compound, space group, system, method, principal ¹³C hyperfine value (smallest in size) [MHz], principal ¹³C hyperfine value (middle in size) [MHz], principal ¹³C hyperfine value (largest in size) [MHz], core-polarization part of the isotropic ¹³C hyperfine coupling [MHz]
4H-SiC, P63mc, "C on Si's site next to C on Si's site, 4H polytype, charge +1, spin 1/2, on the quasi-cubic site of Si and the quasi-cubic site of Si, about C1 symmetry, nucleus: C with 4 Si at 1.87 to 1.90 Å, 2.92 Å from the atom with the most spin", hybrid DFT (HSE06), 10.6, 10.8, 24.5, -4.64